Simulation summary

[DFT-r2SCAN] beta-silicon nitride (P63/m), hydrogen interstitial defect paired with carbon incorporated on the nitrogen sublattice, on the N site with 3 Si neighbours at a mean 1.74 Å, net spin 1 μB at charge -1 and 0 μB at charge -2, in a metastable form at charge -2 (remark: one charge is never the lowest (negative U); the pair isn't bound at some charges): mass-weighted displacement ΔQ between the charge states (-1/-2) = 2.59 amu^½ Å, largest displacement of an atom between the charge states (-1/-2) = 0.28 Å